Calculated properties

Cu at the Σ9 (114)[1-10] symmetric tilt grain boundary in bcc W (one solute atom per 0.85 nm²) was studied in DFT-r2SCAN (remark: this method missed its lab check), where its lowest segregation energy, referenced to a substitutional site in bulk W (negative values favour segregation) equals -1.26 eV.